Simulation summary

AuIrS₂ (R-3m, rhombohedral), -1% uniaxial strain along [0001] by RS-DDH => theoretical band-gap energy 1.72 eV